Calculated properties

r2SCAN run on monoclinic Cs₂LiPS₄ (No. 5) finished: volumetric mass density = 2.92 g/cm3, energy above the lowest-energy combination of other phases = 14 meV/atom, cohesion energy = 3.47 eV/atom
r2SCAN+U run on tetragonal Li₂CoF₄ (No. 139) finished: E_form = -2.8 eV/atom
r2SCAN run on orthorhombic ScTcB₄ (No. 65) finished: highest Γ-point phonon frequency without LO–TO splitting = 984 cm-1, frequency of the lowest-lying optical mode = 194 cm-1, rms vibrational wavenumber = 549 cm-1
r2SCAN run on monoclinic Hf₃N₄ (No. 12) finished: net spin moment = 0.0 μB per atom